First-principles data

1. 4H-silicon carbide, fluorine incorporated on the carbon sublattice, 4H, hexagonal carbon site, +3 charge state, defect density 1e20 cm⁻³, electron-phonon scattering neglected: HSE06 (partly with r²SCAN force constants) + T-matrix and Boltzmann transport (remark: the same calculation in r2SCAN missed its lab check on dopants that give free carriers; rough, as a distortion around the defect is nearly unstable) mean phonon-defect scattering rate at 2 THz (mass perturbation only) 0.0044 ns⁻¹, mean phonon-defect scattering rate at 3 THz (mass perturbation only) 0.023 ns⁻¹, mean phonon-defect scattering rate at 4 THz (mass perturbation only) 0.075 ns⁻¹, mean phonon-defect scattering rate at 6 THz (mass perturbation only) 0.44 ns⁻¹, mean phonon-defect scattering rate at 8 THz (mass perturbation only) 2.5 ns⁻¹, mean phonon-defect scattering rate at 12 THz (mass perturbation only) 2.6 ns⁻¹
2. one excess Tl atom in hydrogenated a-SiCN at 39 at.% H, charge state 0, averaged over the lowest-energy site in each cell: DFT-r2SCAN (remark: not checked against measurements; the glass is a bond-switching model) dissolution energy relative to bulk Tl 1.44 eV, formation energy with μ_Tl set to the energy of an isolated Tl atom -0.64 eV